First-principles data

| compound | space group | theory | formation energy [eV/atom] |
|---|---|---|---|
| HfAg3 | Pmmn | DFT-r2SCAN | 0.03 |